the gas-phase reaction MoCl4(thf)2 → MoCl4(thf) + THF (thf: tetrahydrofuran) was studied in a collision-limit estimate on ωB97M(2)//PBE0-D3(BJ) (remark: not checked against measurements), where its log10 of the upper-bound first-order rate constant (s⁻¹) in the high-pressure limit at 200 °C equals 11.9.
the gas-phase reaction AlMe2Br → AlMeBr + Me was studied in a collision-limit estimate on ωB97M-V//PBE0-D3(BJ) (remark: not checked against measurements), where its log10 of the upper-bound first-order rate constant (s⁻¹) in the high-pressure limit at 200 °C equals -21.0, its log10 of the upper-bound first-order rate constant (s⁻¹) in the high-pressure limit at 300 °C equals -14.2 and its log10 of the upper-bound first-order rate constant (s⁻¹) in the high-pressure limit at 400 °C equals -9.4.